- LaFePd4 [Cmmm]: PBE formation enthalpy -0.50 eV atom⁻¹
- CsSrBi [Pnma]: r2SCAN+rVV10 net spin moment 0.00 μB per atom
- KNb3O4N2 [Amm2]: r2SCAN+rVV10 ρ_calc 4.33 g/cm³, formation energy with respect to competing phases 453 meV/atom, atomisation energy per atom 6.08 eV atom⁻¹
- platinum cobalt oxide [R-3m]: r2SCAN+U ρ_calc 11.57 g/cm³, formation energy with respect to competing phases -46 meV/atom, DOS(E_F) 0.09 per eV per atom
- Cs5H23 [P3]: r2SCAN formation enthalpy -0.07 eV atom⁻¹
- MnSbF8 [P2_1]: r2SCAN+U+rVV10 formation enthalpy -2.52 eV atom⁻¹
- BaSF [C2/m]: r2SCAN formation enthalpy -2.94 eV atom⁻¹
- ZrAsTe [Immm]: r2SCAN mean atomic volume 23.0 A^3/atom
- AlPO4 [Amm2]: PBE net spin moment 0.00 μB per atom
- KBiP2O7 [P2_1/c]: DD-r2SCANH with spin-orbit coupling calculated bandgap 6.73 eV
- BaCo(TeO3)2 [P2_1]: r2SCAN+U formation enthalpy -1.65 eV atom⁻¹
- LuAlSe3 [Pnma]: a learned potential, on a structure that the potential relaxed and DFT didn't volume after relaxation with a machine-learning interatomic potential instead of DFT 27.30 A^3/atom, MLIP formation energy (MLIP-relaxed structure, no DFT relaxation) -1.589 eV atom⁻¹, MLP-predicted formation energy with respect to competing phases for a structure relaxed by the MLP only, without DFT 8 meV/atom
- VPSe3 [R-3]: r2SCAN+rVV10 ρ_calc 4.75 g/cm³, formation energy with respect to competing phases -54 meV/atom, atomisation energy per atom 3.92 eV atom⁻¹
- Zr3Cu4Cd [P4/mmm]: r2SCAN formation enthalpy -0.09 eV atom⁻¹
- MnRhIr2Si2 [Pmn2_1]: r2SCAN ρ_calc 11.93 g/cm³, atomisation energy per atom 6.07 eV atom⁻¹, DOS(E_F) 0.343 per eV per atom
- RbKGa2H4 [Amm2]: GW (G₀W₀@r2SCAN) calculated bandgap 2.16 eV